Simulation summary

NiCO₃ [R3̄c, no. 167] / PBEsol / computed least direct gap 1.53 eV